Calculated properties

amorphous InGaZnO4 of low density (5.24 g/cm³), O atom (neighbours Zn at 1.86 Å (which has 3 O), Zn at 1.92 Å (4 O), In at 2.11 Å (5 O); 3.58 Å from the defect) at an O vacancy (charge +1; the missing O was bonded to 2 Ga and 1 Zn; nearest metals Ga at 1.8 Å, Ga at 1.8 Å, Zn at 2.1 Å, Zn at 2.9 Å and Zn at 3.6 Å) / r²SCAN (remark: a learned potential made the glass; the structure isn't a minimum in HSE06; this form is never the stable one in HSE06) / site-projected s spin magnetisation (PAW sphere) 0.004 electrons / p component of the local spin magnetization in the PAW sphere 0.061 electrons